First-principles data

r²SCAN + SOC gives electrons in I-Cu2WS4 (I-42m) a thermopower S with 1e+18 carriers/cm³ at 300 K of -583 μV/K, a thermopower S with 1e+19 carriers/cm³ at 300 K of -386 μV/K, a thermopower S with 1e+20 carriers/cm³ at 300 K of -197 μV/K and a thermopower S with 1e+21 carriers/cm³ at 300 K of -88 μV/K.
HSE06 + SOC gives electrons in Be$_{2}$N$_{3}$P (Cmc2$_{1}$, No. 36) a thermopower S with 1e+18 carriers/cm³ at 300 K of -418 μV/K, a thermopower S with 1e+19 carriers/cm³ at 300 K of -226 μV/K, a thermopower S with 1e+20 carriers/cm³ at 300 K of -76 μV/K and a thermopower S with 1e+21 carriers/cm³ at 300 K of -55 μV/K.